{"compound": "B3P2Sb", "space_group": "#44", "method": "MACE-MPA-0 (machine-learned potential)", "E_form [eV atom⁻¹]": -0.03}
{"compound": "3R-ScCuO2", "method": "DFT (PBE)", "electron effective mass [m_e]": 0.66}
{"compound": "FeCoMnNi", "space_group": "#47", "system": "+2% [100] uniaxial strain, lateral dimensions fixed", "method": "DFT (PBE)", "near-Fermi-level density of states (DOS, window half-width ≈ 0.2 eV) [states/eV per atom]": 1.364, "average band velocity magnitude at E_F [10⁵ m/s]": 2.569, "spin polarisation in the vicinity of the Fermi level [%]": 36.45, "largest local spin magnetic moment μ_spin [μB]": 1.746}
{"compound": "gamma-trigermanium tetranitride", "method": "DFT (PBEsol)", "mean atomic volume [A^3/atom]": 10.0}
{"compound": "GeSiCSn", "space_group": "#156", "method": "DFT (PBE)", "near-Fermi-level density of states (DOS, window half-width ≈ 0.4 eV) [states/eV per atom]": 0.185}
{"compound": "NaAgF2", "space_group": "P4/mmm", "method": "HSE06@PBE", "computed bandgap [eV]": 2.24}
{"compound": "BaPbNb2O6", "space_group": "#123", "method": "DFT (PBEsol)", "E_form [eV atom⁻¹]": -2.51}
{"compound": "BaMgTi2O6", "space_group": "#25", "method": "DFT (PBE)", "remark": "doubtful", "harmonic mean of the directional hole effective masses [m_e]": 1.606}
{"compound": "tetragonal SrTiO3", "space_group": "I4/mcm", "method": "DFT (PBE)", "E_form [eV atom⁻¹]": -3.15, "measured": "SrTiO3 (Pm-3m): formation enthalpy -1672.4 kJ/mol (298 K)"}
{"compound": "ordered Hf0.5Zr0.5O2", "space_group": "#119", "method": "WC", "E_form [eV atom⁻¹]": -3.60}
{"compound": "NbSSe", "system": "free-standing 2D crystal", "method": "r2SCAN meta-GGA", "remark": "doubtful", "WF [eV]": 6.01}
{"compound": "Lu2InGaO6", "space_group": "P-6m2", "method": "DFT (PBEsol)", "remark": "doubtful", "mean atomic volume [A^3/atom]": 12.8}
{"compound": "ordered GaP0.5As0.5", "space_group": "#31", "method": "DFT (PBEsol)", "electron effective mass [m_e]": 0.16}
{"compound": "Mg3CdO4", "space_group": "C2/m", "method": "DFT (PBE)", "E_form [eV atom⁻¹]": -2.24}
{"compound": "Ta5P6", "space_group": "#193", "method": "PET-OMat-S (machine-learned potential)", "B_0 [GPa]": 103}
{"compound": "TiSi2O6", "space_group": "C2", "system": "-1.5% biaxial strain in the (001) plane", "method": "DFT (PBE)", "a [Å]": 9.337, "cell length b [Å]": 4.983, "c lattice constant [Å]": 5.791, "ρ [g/cm³]": 2.466, "mean nearest-neighbour (NN) spacing [Å]": 1.652, "shortest bond length from O to its first coordination sphere [Å]": 1.630}
{"compound": "Cd6S5Se", "space_group": "#156", "system": "(10-10) in-plane biaxial strain of +1.6%, no out-of-plane cell relaxation", "method": "MACE-MPA-0 (machine-learned potential)", "energy difference ΔE with respect to the unstrained lattice [meV/atom]": 4.561, "average in-plane stress (tensile positive) [GPa]": 1.637}
{"compound": "Ba3TaPb2O9", "space_group": "P4/mmm", "method": "SevenNet-l3i5 (machine-learned potential)", "G_VRH [GPa]": 58.79, "Young's modulus (Voigt–Reuss–Hill average) [GPa]": 148.9, "second-order elastic constant C11 [GPa]": 207.9, "second-order elastic constant C12 [GPa]": 89.04, "second-order elastic constant C13 [GPa]": 54.05, "second-order elastic constant C33 [GPa]": 162.7}
{"compound": "AuAlTe2", "space_group": "#164", "method": "DFT-LDA", "E_form [eV atom⁻¹]": -0.12}
{"compound": "Ti6IrPd", "space_group": "#187", "method": "SevenNet-l3i5 (machine-learned potential)", "mean atomic volume [A^3/atom]": 16.3}
{"compound": "indium metaphosphate", "space_group": "#9", "system": "biaxially strained by +1.6% in the (001) plane", "method": "DFT (PBE)", "energy difference ΔE with respect to the unstrained lattice [meV/atom]": 2.045, "average in-plane stress (tensile positive) [GPa]": 1.784}
{"compound": "LaSnAlTiO6", "space_group": "F-43m", "method": "DFT (PBE)", "remark": "doubtful", "electron effective mass [m_e]": 1.50}
{"compound": "YPbPS", "space_group": "#123", "method": "RPBE", "mean atomic volume [A^3/atom]": 25.5}
{"compound": "TaNb2N3", "space_group": "Cm", "method": "DFT (PBE)", "mean atomic volume [A^3/atom]": 10.9}